Simulation summary

Ta4Ir5Zn (P4/mmm, no. 123) / DFT-r2SCAN / permittivity at 633 nm (ε1): 11 / permittivity at 633 nm (ε2): 18
ScMgPtCu (F-43m, no. 216) / DFT-r2SCAN / interband ε2 (3 eV): 8.3 / interband ε2 (5 eV): 7.2